Computed values

When amorphous SbTeSe (atomic ratio Sb:Te:Se = 13:39:48) is calculated with r2SCAN+rVV10 (remark: a learned potential made the glass), the harmonic lattice specific heat C_V at 100 K is 0.193 J/(g K), the harmonic lattice specific heat C_V at 150 K is 0.216 J/(g K), the harmonic lattice specific heat C_V at 200 K is 0.226 J/(g K), the harmonic lattice specific heat C_V at 250 K is 0.231 J/(g K), the harmonic lattice specific heat C_V at room temperature is 0.234 J/(g K) and the harmonic lattice specific heat C_V at 400 K is 0.237 J/(g K).
We ran r2SCAN+rVV10 on amorphous Hf20.7Si7.2Al6.5O65.6 (remark: a learned potential made the glass) and found that its harmonic lattice specific heat C_V at 500 K is 0.417 J/(g K) and its harmonic lattice specific heat C_V at 600 K is 0.436 J/(g K).
When amorphous Hf28.5Lu5.8O65.7 is calculated with r2SCAN+rVV10 (remark: a learned potential made the glass), the harmonic lattice specific heat C_V at 500 K is 0.313 J/(g K) and the harmonic lattice specific heat C_V at 600 K is 0.323 J/(g K).
When amorphous NiSiBP (atomic ratio Ni:Si:B:P = 66:8:15:11) is calculated with r2SCAN (remark: a learned potential made the glass), the harmonic lattice specific heat C_V at 100 K is 0.236 J/(g K), the harmonic lattice specific heat C_V at 150 K is 0.337 J/(g K), the harmonic lattice specific heat C_V at 200 K is 0.399 J/(g K), the harmonic lattice specific heat C_V at 250 K is 0.438 J/(g K), the harmonic lattice specific heat C_V at room temperature is 0.464 J/(g K) and the harmonic lattice specific heat C_V at 400 K is 0.494 J/(g K).
We ran r2SCAN+rVV10 on amorphous Zr28Ti5.3O66.7 (remark: a learned potential made the glass) and found that its harmonic lattice specific heat C_V at 100 K is 0.182 J/(g K), its harmonic lattice specific heat C_V at 150 K is 0.291 J/(g K), its harmonic lattice specific heat C_V at 200 K is 0.376 J/(g K), its harmonic lattice specific heat C_V at 250 K is 0.439 J/(g K), its harmonic lattice specific heat C_V at room temperature is 0.485 J/(g K) and its harmonic lattice specific heat C_V at 400 K is 0.542 J/(g K).
When amorphous NiAlP (atomic ratio Ni:Al:P = 80:14:6) is calculated with r2SCAN (remark: a learned potential made the glass; some cells are partly ordered), the harmonic lattice specific heat C_V at 100 K is 0.244 J/(g K), the harmonic lattice specific heat C_V at 150 K is 0.335 J/(g K), the harmonic lattice specific heat C_V at 200 K is 0.384 J/(g K), the harmonic lattice specific heat C_V at 250 K is 0.412 J/(g K), the harmonic lattice specific heat C_V at room temperature is 0.429 J/(g K) and the harmonic lattice specific heat C_V at 400 K is 0.448 J/(g K).
We ran r2SCAN+rVV10 on amorphous Hf64Al36 oxynitride with 47% N (remark: a learned potential made the glass) and found that its harmonic lattice specific heat C_V at 100 K is 0.119 J/(g K), its harmonic lattice specific heat C_V at 150 K is 0.180 J/(g K), its harmonic lattice specific heat C_V at 200 K is 0.231 J/(g K), its harmonic lattice specific heat C_V at 250 K is 0.272 J/(g K), its harmonic lattice specific heat C_V at room temperature is 0.303 J/(g K) and its harmonic lattice specific heat C_V at 400 K is 0.344 J/(g K).
We ran r2SCAN+rVV10 on amorphous Hf55Zr45 oxide (remark: a learned potential made the glass) and found that its harmonic lattice specific heat C_V at 500 K is 0.391 J/(g K) and its harmonic lattice specific heat C_V at 600 K is 0.403 J/(g K).
We ran r2SCAN+rVV10 on amorphous GeSiTeSe (atomic ratio Ge:Si:Te:Se = 23:5:62:10) (remark: a learned potential made the glass) and found that its harmonic lattice specific heat C_V at 500 K is 0.234 J/(g K) and its harmonic lattice specific heat C_V at 600 K is 0.235 J/(g K).
We ran r2SCAN+rVV10 on amorphous Si32Mg2O66 (remark: a learned potential made the glass) and found that its harmonic lattice specific heat C_V at 500 K is 0.974 J/(g K) and its harmonic lattice specific heat C_V at 600 K is 1.04 J/(g K).
When amorphous SiC2.448 (ρ = 2.052 g/cm³) is calculated with r2SCAN+rVV10 (remark: a learned potential made the glass), the harmonic lattice specific heat C_V at 500 K is 1.10 J/(g K) and the harmonic lattice specific heat C_V at 600 K is 1.19 J/(g K).
We ran r2SCAN+rVV10 on amorphous AsSbTeSe (atomic ratio As:Sb:Te:Se = 5:25:45:25) (remark: a learned potential made the glass) and found that its harmonic lattice specific heat C_V at 100 K is 0.182 J/(g K), its harmonic lattice specific heat C_V at 150 K is 0.203 J/(g K), its harmonic lattice specific heat C_V at 200 K is 0.211 J/(g K), its harmonic lattice specific heat C_V at 250 K is 0.216 J/(g K), its harmonic lattice specific heat C_V at room temperature is 0.218 J/(g K) and its harmonic lattice specific heat C_V at 400 K is 0.221 J/(g K).
We ran r2SCAN+rVV10 on amorphous Hf19.7Zr13.7O66.7 (remark: a learned potential made the glass) and found that its harmonic lattice specific heat C_V at 100 K is 0.131 J/(g K), its harmonic lattice specific heat C_V at 150 K is 0.200 J/(g K), its harmonic lattice specific heat C_V at 200 K is 0.255 J/(g K), its harmonic lattice specific heat C_V at 250 K is 0.295 J/(g K), its harmonic lattice specific heat C_V at room temperature is 0.324 J/(g K) and its harmonic lattice specific heat C_V at 400 K is 0.361 J/(g K).
We ran r2SCAN+rVV10 on amorphous Si32.3Zr7.6O21.1N39.1 (remark: a learned potential made the glass) and found that its harmonic lattice specific heat C_V at 100 K is 0.180 J/(g K), its harmonic lattice specific heat C_V at 150 K is 0.308 J/(g K), its harmonic lattice specific heat C_V at 200 K is 0.421 J/(g K), its harmonic lattice specific heat C_V at 250 K is 0.518 J/(g K), its harmonic lattice specific heat C_V at room temperature is 0.598 J/(g K) and its harmonic lattice specific heat C_V at 400 K is 0.718 J/(g K).
When amorphous GeSbS (atomic ratio Ge:Sb:S = 35:15:50) is calculated with r2SCAN+rVV10 (remark: a learned potential made the glass), the harmonic lattice specific heat C_V at 500 K is 0.404 J/(g K) and the harmonic lattice specific heat C_V at 600 K is 0.408 J/(g K).
When amorphous Hf34.4Al2.6O43.5N19.5 is calculated with r2SCAN+rVV10 (remark: a learned potential made the glass), the harmonic lattice specific heat C_V at 500 K is 0.309 J/(g K) and the harmonic lattice specific heat C_V at 600 K is 0.320 J/(g K).